r²SCAN predicts that the point defect Ar_i in B4C (space group Cm, #8) (remark: the guest may have taken a host atom's site) has a nearest-neighbor Ar-C distance (charge state +2) of 1.71 Å, a nearest-neighbor Ar-C distance (charge state 0) of 1.73 Å and a nearest-neighbor Ar-C distance (charge state -2) of 1.75 Å.